reaction Ir(Cp)* + O* → Ir(cyclo[CCHCHCHCH])* + OH* on Ir(100) by harmonic transition-state theory on rev-vdW-DF2 (remark: this method missed its lab check on barriers; an adsorbate's ring lies on the surface, and has nearly left its metal) -> lg(k_rev/s⁻¹) at 300 °C, site-normalised, unit coverages 2.6
reaction Ru(C2H5)Cp(CO)2* + O* → Ru(cyclo[CCHCHCHCH])(C2H5)(CO)2* + OH* on Ru(10-15) by harmonic transition-state theory on rev-vdW-DF2 (remark: this method missed its lab check on barriers; an adsorbate's ring lies on the surface, and has nearly left its metal) -> lg(k_rev/s⁻¹) at 300 °C, site-normalised, unit coverages -10.2
Langmuir–Hinshelwood step NH3* + Br* → NH2* + HBr* on the (321) surface of Mo precovered with 6.3 Br per nm², slab cell with a surface area of 1.11 nm² by harmonic transition-state theory on rev-vdW-DF2 (remark: this method missed its lab check on clean surfaces' barriers) -> lg(k_rev/s⁻¹) at 300 °C, site-normalised, unit coverages 7.9